Calculated properties

the splitting of adsorbed dimethyl(cyclopentadienyl)aluminium into methyl(cyclopentadienyl)aluminium and CH3, all adsorbed, on the mixed Al/Ru termination of RuAl(110) was studied in rev-vdW-DF2 (remark: this method missed its lab check; an adsorbate's ring lies on the surface, and has nearly left its metal; no saddle was found on the path), where its barrier along the proposed path, relative to the adsorbed reactant equals 0.01 eV.
Mo on In's site next to Zn on In's site in bixbyite In2O3 (space group Ia-3) (in its lowest form at each charge) was studied in HSE (remark: not checked against measurements), where its lowest diagonal component of the elastic dipole tensor in its principal axes, for charge state +2 and a Fermi level at the valence band edge (positive if it swells the crystal) equals -6.4 eV, its middle eigenvalue of the elastic dipole tensor, charge state +2, EF at the valence band maximum (positive for lattice expansion) equals -4.4 eV and its largest elastic dipole eigenvalue at charge +2, Fermi energy at the valence-band maximum (positive if the lattice expands) equals -1.5 eV.
The band of the Hf-Cl stretch of Cl bonded to Hf (the lower in wavenumber of 2 such; one mode per cell) at the reacting site after the step S-H* + HfCl4 → S-HfCl3* + HCl on Ge(100)-(2×1), with one SH and one H on each dimer, and every SH on the same side of the row (1.3 nm² cell) was studied in GGA-PBEsol (remark: not checked against measurements; the product may have lower forms), where its IIR per cell (E ⊥ surface) equals 0.6 km/mol.
Al3Hf (space group I4/mmm, no. 139) (Al3Ti-type structure) was studied in r²SCAN (remark: not checked against measurements), where its area-normalised bulk conductance in the ballistic limit ([100] direction, 300 K) equals 0.521 ×10¹⁵ S/m².
Zr on Si's site next to a vacancy of Si in α-quartz SiO2 (space group P3221) (net spin 1 μB at charge +1 and 0 μB at charge 0) was studied in r2SCAN + one-dimensional multiphonon theory with HSE06 coupling (remark: from an extrapolated curve; such values missed their lab check badly, and real capture can be far faster), where its hole capture cross section by direct multiphonon emission at 300 K for the defect in charge state 0 equals 4.3e-17 cm².
Within LAK on r2SCAN geometries, a Zn atom (bonded to 4 O; 2.80 Å from the defect) at an O vacancy holding two H (charge +2; as one H on metal and a hydroxyl; the missing O was bonded to 2 In and 1 Ga; nearest metals Ga at 1.7 Å, In at 2.3 Å, In at 2.9 Å, In at 3.3 Å and Zn at 3.4 Å) in amorphous mixed oxide of indium, gallium and zinc in the atomic proportions 3:1:1 (remark: such values missed their lab check; a learned potential made the glass; includes a lasting rearrangement of the glass) is found to have a ⁶⁷Zn quadrupolar coupling constant C_Q of 15.2 MHz.
ZnS in the layered hexagonal phase, with the layers constrained to be flat (under no external stress) was studied in r2SCAN+rVV10, where its unit-cell volume per cation site equals 38.91 Å³ and its c/a lattice parameter ratio equals 1.464.
A surface O atom (bonded to H and Zr; accepting an H bond from O; 0.3 Å above the adsorbate-free surface's top heavy atom) beside intact adsorbed CO2 on hydroxylated (-111) face of monoclinic-phase ZrO2 bearing 4.5 bridging OH groups per square nanometer (coverage = 0.75/nm2) was studied in r2SCAN+rVV10 (remark: a bond of the surface opens), where its bond distance R(O–H) equals 0.96 Å, its bond distance R(O–Zr) equals 2.02 Å and its H···A hydrogen-bond length (accepted from O) equals 1.97 Å.